Simulation summary

Al₂Ti₆O (Fm3̄m, #225) / DFT-r2SCAN / volume: 15.0 A^3/atom
Ca5Au4Pb (P4/mmm) / SevenNet-0 (machine-learned potential) (remark: without LO-TO splitting) / ω_max(Γ): 165 cm^-1